tetragonal SrTiO₃(001) surface with SrO termination, bare to begin with, plus 5.0 adsorbed HF per nm², surface area of 1.21 nm² per cell by r2SCAN+rVV10 (remark: a rebuilt layer, which a real surface needn't reach) -> number of broken back bonds in the cell 7